Computed values

## V_Si near the SiO2/4H-SiC(1-100) interface, 3-C, 1-O bonded site in 4H-SiC, 1.0 Å from interface 1
HSE06 results
remark: one site in one model; one charge is only metastable; the defect moves or rebonds away from this site; includes a wider rearrangement of the stack; its rebonding leaves an atom further out short of a bond; this method missed its lab check
(-1/-4) charge transition level above the VBM of 4H-SiC: 3.66 eV
-1/-4 ionization level below the CBM of 4H-SiC: -0.53 eV
defect level (-1/-4) above EV of a-SiO2: 5.81 eV
trap depth below the conduction band of amorphous SiO2, -1/-4 transition: 1.66 eV